## ordered Hf$_{0.5}$Ti$_{0.5}$S$_{2}$ (space group P2/m), two-dimensional crystal, N = 3 layers
LDA results
IP: 6.18 eV

## dicalcium nitride (space group R-3m), substitutional C impurity at the N site, doped with 14.3% carbon
PBE results
density of states within about 0.4 eV of the Fermi energy: 0.352 states/eV per atom

## trigonal potassium hexafluorogermanate (10-10) surface, thickness t = 19.5 Å
RPBE results
electron affinity (EA): 0.81 eV

## delafossite CuInO2 (space group R-3m), (10-10) surface, 5.7 Å film
PBEsol results
E$_{vac}$ − E$_{F}$: 5.59 eV

## CuPt-ordered GaAlAs2 (space group R3m), (11-20) surface, 4.0 Å film
HSE06@PBE results
electron affinity (EA): 3.43 eV

## rutile GeO2 (space group P42/mnm), neutral O vacancy, 24-atom cell
HSE06@PBE results
calculated widest DOS gap near the Fermi level E$_{F}$: 1.856 eV
calculated occupied-unoccupied gap: 1.856 eV
observed: undoped GeO2 (rutile, P42/mnm): band gap 4.68 eV

## Ti4CN3 (space group Cmmm)
PBE results
density of states within about 0.4 eV of the Fermi energy: 0.375 states/eV per atom

## ordered In$_{0.6}$Ga$_{0.4}$As (100) surface (space group Imm2), thickness t = 8.4 Å
LDA results
electron affinity (EA): 4.25 eV

## ordered Mg$_{0.5}$Zn$_{0.5}$F$_{2}$ (space group I4$_{1}$md)
PBEsol results
relative permittivity ε$_{r}$ (electronic contribution, averaged over directions): 2.306
directionally averaged long-wavelength refractive index: 1.518
optical birefringence (extraordinary minus ordinary): 0.022
observed: Mg0.5Zn0.5F2 (phase not stated): refractive index 1.41 (single crystal, at 589 nm, along c)

## zinc germanium nitride (11-20) surface (space group R3m), thickness t = 9.5 Å
PBEsol results
IP: 5.38 eV

## TiWGe (space group P-62m)
PET-OMat-S (machine-learned potential) results
frequency of the lowest Γ-point optical mode (negative values denote imaginary frequencies): 98.33 cm^-1

## sodium tetrathiostannate (001) surface (space group P-42$_{1}$c), thickness t = 10.5 Å
HSE06@PBE results
electron affinity (EA): 3.61 eV

## AlIn$_{2}$Sc$_{2}$N$_{5}$ (010) surface (space group Imm2), thickness t = 4.5 Å
PBEsol results
IP: 4.26 eV

## L11 PtCu (space group R-3m), (10-10) surface, 5.5 Å film
PBE results
mean NN distance: 2.596 angstrom
z$_{max}$ − z$_{min}$ of the slab's atomic positions: 4.584 angstrom
shortest interatomic contact: 2.559 angstrom

## TiSiC2 (space group Cm), N substituting for C (site 3 of 10), 1 in 20
r2SCAN+D3(BJ) results
remark: doubtful
net magnetic moment of the simulation cell (spin only): 0.439 Bohr magnetons
largest on-site spin moment: 0.069 Bohr magnetons

## Al$_{3}$GaZn$_{2}$O$_{8}$ (space group R-3m)
PBEsol results
a-axis lattice constant: 5.751 angstrom
unit-cell parameter c: 14.24 angstrom

## Pt$_{4}$Ru (110) surface (space group I4/mmm), thickness t = 5.9 Å
PBE results
surface formation energy: 2.11 J/m²

## ordered WSe$_{1.5}$S$_{0.5}$ (space group Cm), two-dimensional crystal, N = 2 layers
LDA results
remark: doubtful
IP: 5.57 eV

## Al$_{3}$Ga$_{3}$P$_{2}$As$_{4}$ (space group P3m1), substitutional Si impurity at the Ga site (site 1 of 3), doped with 16.7% silicon
PBE results
calculated occupied-unoccupied gap: 0.000 eV

## ordered Mg$_{0.6}$Zn$_{0.4}$O (space group I4/mmm), substitutional Bi impurity at the Mg site (site 1 of 2), 1 of 15 replaced
LDA results
remark: doubtful: it includes the strain energy of another functional's geometry
substitutional energy: 7.99 eV

## CaBa$_{2}$B$_{2}$O$_{6}$ (100) surface (space group C2/m), thickness t = 12.6 Å
AM05 results
remark: doubtful
calculated band gap: 3.86 eV

## rhombohedral potassium niobate, substitutional W impurity at the Nb site, doped with 25% tungsten
PBE results
a-axis lattice constant: 5.673 angstrom
unit-cell parameter c: 6.948 angstrom
⟨d$_{NN}$⟩ (dopant site, 3-fold coordination): 1.957 angstrom
relative change in volume per atom: -3.654 %

## dhcp aluminum (0001) surface, thickness t = 4.6 Å
rSCAN results
E$_{vac}$ − E$_{F}$: 4.24 eV
observed: Al (Fm-3m): work function 4.1 eV (metal in Al-SiO2-Si contact)

## chromium monoboride (space group Cmcm), substitutional C impurity at the B site, 1 of 12 replaced
PBEsol results
a-axis lattice constant: 2.896 angstrom
length of lattice vector b: 7.749 angstrom
unit-cell parameter c: 2.883 angstrom
⟨d$_{NN}$⟩ (dopant site, 2-fold coordination): 1.724 angstrom
relative change in volume per atom: -0.638 %